1. gas-phase dissociative attachment (e + AlH(NiPr2) → NiPr2 + AlH⁻): ωB97M-V//ωB97X-D3(BJ) (remark: not checked against measurements) thermochemical threshold energy at 0 K 2.19 eV
2. glassy Ga2O3, O atom (bonded to 3 Ga at 1.87 to 1.97 Å), defect-free, quenched sample 3: LAK on r2SCAN geometries (remark: such values missed their lab check; a learned potential made the glass) quadrupole coupling C_Q of ¹⁷O 5.47 MHz
3. Ir [Fm-3m], large monolayer island on the (111) surface, unreconstructed, Wulff shape at 0 K from the A step (close-packed, with a square microfacet), the B step (close-packed, with a triangular microfacet) and the open step along [11-2]: RPBE on rescaled PBEsol geometries (remark: the same calculation in r2SCAN+rVV10 missed its lab check) ratio of the island's greatest width to its least 1.15, share of the island's perimeter (taken by the A step) 39 %, share of the island's perimeter (taken by the B step) 61 %, share of the island's perimeter (taken by the open step along [11-2]) 0.0 %
4. amorphous phase of In-Ga-Zn-O with 2:3:1 cation stoichiometry, O atom (bonded to 3 Ga; 3.76 Å from the defect) at an O vacancy holding two H (charge 0; as two H on metals; the missing O was bonded to 1 In and 2 Ga; nearest metals Ga at 1.8 Å, In at 2.1 Å, Ga at 2.5 Å, Zn at 3.3 Å and Ga at 3.4 Å): HSE06 on r2SCAN geometries (remark: such values missed their lab check; a learned potential made the glass) quadrupole coupling C_Q of ¹⁷O 5.03 MHz
5. gas-phase reaction BMe2(vinyl) → BHMe2 + C2H2: CCSD(T)//PBE0-D3(BJ) (remark: not checked against measurements) activation enthalpy at 298 K (one step) 218.5 kJ/mol
6. gaseous MoBr, name: molybdenum monobromide: B2GP-PLYP-D3(BJ)//ωB97X-D3(BJ) (remark: not checked against measurements; includes a large, rough spin-orbit shift) vertical ionization energy 8.01 eV, adiabatic ionization energy 7.98 eV
7. amorphous Al2O3 with 7.2 OH per nm², MoCl5 adsorbed on a full inhibitor layer of methanesulfonic acid (bound by MeSO3H + OH* → CH3SO3* + H2O; 3.6 per nm²), less one molecule per cell,, 1.11 nm² cell: transition-state theory on optB88-vdW//r2SCAN+rVV10 (remark: not checked against measurements; one patch of a glass that a learned potential made; the adsorbed precursor has a lower state, perhaps behind a barrier; the slab has a lower form; with estimated vibrations) Arrhenius activation energy of molecular desorption (400 °C) 1.19 eV, log10 of the rate constant of molecular desorption in s⁻¹ (250 °C) 5.8, log10 of the rate constant of molecular desorption in s⁻¹ (400 °C) 8.4, log10 of the rate constant of molecular desorption in s⁻¹ (550 °C) 10.0
8. adsorbate-free Rh (111) facet, surface Rh atom (bonded to 9 Rh, and to Cl of the adsorbate; 0.1 Å above the adsorbate-free surface's top heavy atom; one of 4 alike) beside intact adsorbed Si2Cl6, coverage 1.01 per nm²: r2SCAN on r2SCAN+rVV10 geometries (remark: at best metastable, as a reacted form is lower) Bader charge of Rh (ground state) 0.02 e, Bader charge of Rh (with the core hole, counting its charge) -0.09 e
9. β-Si3N4(0001) (NH2: 6.0 nm⁻², NH: 6.0 nm⁻²), band of the scissor of NH2 bonded to Si (2 modes per cell) at the reacting site before the step N-H* + SiMe3Cl → N-SiMe2Cl* + CH4, 1.5 nm² cell: GGA-PBEsol (remark: such values missed their lab check in r2SCAN+rVV10) harmonic wavenumber (intensity-weighted mean) 1441 cm-1
10. amorphous InGaZnO4 with one O atom replaced by F, at an O site originally bonded to Ga at 1.83 Å, Ga at 1.85 Å, Zn at 1.96 Å: HSE (remark: a learned potential made the glass; not checked against measurements; one site in one model; the ion has left its site, so it's more like an interstitial near a neutral vacancy) transition level below conduction band (+1/-1) -0.58 eV
11. F in place of one Ru atom in the top plane of the Ru(0001) surface, F relaxes off the site: r2SCAN+rVV10 on rescaled rev-vdW-DF2 geometries (remark: the same calculation in rev-vdW-DF2 missed its lab check on pure metals) substitution energy (F taken from gaseous HF minus ½ H2, Ru returned to solid Ru) 0.68 eV, segregation energy (from the like site 4.2 Å deep, negative if this site is favored) -3.63 eV
12. tetragonal W5Si3 [No. 140], Si on the W site (Si(W)), the 4b W site: r²SCAN relaxation volume (192-site supercell) -1.7 Å³, distance from the defect atom to the nearest Si atom 2.39 Å, displacement of the Si defect atom from the center of its site 0.58 Å, Bader charge of the Si defect atom -0.06 e
13. gas-phase reaction Al(CH3)3 + B(OH)(OSiH3)2 → Al(OB(OSiH3)2)(CH3)2 + CH4, second reactant: a molecular model of boron's hydroxyl; surface modeled: silica: transition-state theory with Eckart tunneling on ωB97M-V//ωB97X-D3(BJ) (remark: not checked against measurements; overstated, as the saddle lies below the reactants) log10 of the rate constant in cm³ molecule⁻¹ s⁻¹ (100 °C, high-pressure limit) -13.8, log10 of the rate constant in cm³ molecule⁻¹ s⁻¹ (200 °C, high-pressure limit) -14.1, log10 of the rate constant in cm³ molecule⁻¹ s⁻¹ (300 °C, high-pressure limit) -14.2, log10 of the rate constant in cm³ molecule⁻¹ s⁻¹ (400 °C, high-pressure limit) -14.3
14. an isolated pair of neutral Te and Os atoms, lowest electronic state found: scalar-relativistic r2SCAN energy of the next electron configuration found above the lowest (0.45 Å apart) 0.22 eV, energy of the next electron configuration found above the lowest (0.5 Å apart) 0.43 eV, energy of the next electron configuration found above the lowest (0.6 Å apart) 0.77 eV, energy of the next electron configuration found above the lowest (0.7 Å apart) 0.92 eV, energy of the next electron configuration found above the lowest (0.8 Å apart) 0.96 eV, energy of the next electron configuration found above the lowest (1 Å apart) 0.93 eV
15. amorphous In-Ga-Zn oxide (In:Ga:Zn = 3:2:1), O atom (bonded to 2 Ga and 1 Zn at 1.83 to 1.94 Å), defect-free, quenched sample 2: r2SCAN with semicore states (remark: such values missed their lab check; a learned potential made the glass) quadrupole coupling C_Q of ¹⁷O 4.65 MHz
16. uncovered W(100) substrate, one impact of a neutral 8 eV He atom, incident along the normal, on a line that passes 1.86 Å from W at the top and 1.91 Å from W at the top, slab at 0 K, depths below the host's highest atom, negative above it: r2SCAN molecular dynamics (remark: one trajectory, not a mean) kinetic energy of the slab (at 103.2 fs) 0.36 eV
17. aqueous cleavage of the Ge-Ge bond of GeH2(GeH3)-GeH3 (a cluster model of germanium) by HO2⁻ (keeping its O-O bond), 3 further explicit waters, etchant at 1 mol/L, direct path with no adduct: LC-ωPBE-D3(BJ)/SMD//B3LYP-D4 (remark: this method missed its lab check; the change with temperature is unreliable; ωB97M-V's barriers for Ge and SiGe are far above those from measured etch rates) log10 of the Eyring rate per bond in s⁻¹ (80 °C, 1 mol/L of etchant) -5.6
18. gaseous Si(NHtBu)2, name: bis(tert-butylamido)silicon: ωB97M-V//ωB97X-D3(BJ) change in the cation's energy on relaxing from the neutral's geometry -0.64 eV
19. PtSi [Pnma], slip by [010] on (001), between atomic planes 0.98 Å apart, axes b < a < c: r²SCAN slip vector length 3.610 Å
20. hexagonal NbN [No. 187], substitutional Cu impurity at the Nb site (Cu(Nb)), rich limits set by the pure elements or spontaneous vacancies, ignoring other compounds: r²SCAN (remark: not checked against measurements) solution energy (Nb-rich, Cu from bulk Cu) 4.15 eV, solution energy (N-rich, Cu from bulk Cu) 1.49 eV
21. ClF3 at the H-terminated 4H-SiC(0001) surface, one H atom per topmost Si, coverage 1.02 per nm², intact: r2SCAN+rVV10 (remark: not checked against measurements; at best metastable, as a reacted form is lower in r2SCAN+rVV10) adsorption energy (negative if bound) -0.25 eV
22. Ge (001) (2x1, otherwise H-covered, dimer partner of first atom: 1 P), reaction Cl* + H* → HCl(g) (recombinative desorption) at neighbouring atoms of two dimers in one row (Ge-Cl and Ge-H), no H on P, 2.56 nm² cell: rev-vdW-DF2//r2SCAN+rVV10 (remark: not checked against measurements) reaction energy (to the separated products) 1.82 eV, reaction energy (to the adsorbed products, before desorption) 1.51 eV, desorption energy of the gaseous product 0.31 eV
23. ThSi2-type BaGe2: r²SCAN lattice constant a 4.796 Å, lattice constant c 14.716 Å; vs experiment: a = 4.755, c = 14.73 Å (alpha-ThSi2 type, high-pressure phase, X-ray diffraction)
24. adsorbed MoI4 on Si-terminated Mo5Si3(110): rev-vdW-DF2 (remark: this method missed its lab check on binding energies; some starts fell apart, so it may be short-lived) harmonic free energy of adsorption at 10 Pa (200 °C) -2.19 eV, harmonic free energy of adsorption at 10 Pa (300 °C) -1.89 eV, harmonic free energy of adsorption at 10 Pa (400 °C) -1.59 eV